Calculations on a Ta atom (in C8H24N4Ta; bonded to 4 N, and to Co and Si of the surface) of reacted Ta(NMe2)5 (split into C8H24N4Ta (on Co and Si) and C2H6N (on Si)) on bare CoSi2(111) slab whose topmost trilayer is Si–Co–Si (adsorbed at an areal density of 0.91/nm²) with r2SCAN+rVV10 (remark: other products may be lower) yield a length of the shortest tantalum–nitrogen bond of 1.97 Å, a largest bond length d(Ta–N) of 2.45 Å, a length of the Ta-Co bond to the substrate of 2.77 Å, a length of the Ta-Si bond to the substrate of 3.01 Å and a z coordinate relative to the highest non-hydrogen atom of the slab without adsorbate of 2.5 Å.